Computed values

DFT-LDA run on NiAs-type magnesium selenide, (11-20) slab, 11.5 Å film finished: electron affinity = 4.03 eV
r2SCAN meta-GGA run on FrPbSb in C2/m, (010) surface, 9.2 Å film finished: electron affinity = 2.96 eV
DFT (PBEsol) run on K2LaReN4 in I-4, (100) surface, 6.1 Å film finished: electron affinity = 0.73 eV
r2SCAN+rVV10 run on calcium manganese fluoride (CaMnF6) in C2/m, (010) slab, 8.6 Å film finished: electron affinity = 6.23 eV
r2SCAN meta-GGA run on indium manganese vanadium fluoride (InMnVF6) in P312, (11-20) slab, 11.0 Å film finished: electron affinity = 4.24 eV
r2SCAN+D3(BJ)-ATM run on lithium barium gallium phosphide (LiBaGaP2) in C2/m, (100) slab, 21.6 Å film finished: electron affinity = 2.58 eV
r2SCAN+D3(BJ) run on CaS2O6, sheet finished: electron affinity = 1.98 eV
DFT (PBEsol) run on CaPS3, neutral sulfur antisite on the phosphorus site in a sheet, 40-atom cell (remark: doubtful) finished: electron affinity = 4.83 eV
HISS run on ordered Mg0.75Zn0.25O in Cm, (010) slab, 6.6 Å film finished: electron affinity = 2.20 eV
HSE06 hybrid DFT run on cadmium dibromide, isolated sheet finished: electron affinity = 3.57 eV
r2SCAN meta-GGA run on ordered Cd0.5Hg0.5S0.5Se0.5 in Pmn2_1, (100) slab, 10.6 Å film finished: electron affinity = 4.56 eV
DFT-LDA run on Ruddlesden-Popper Cd2Rb3Cl7, (001) slab, 13.1 Å film finished: electron affinity = 3.64 eV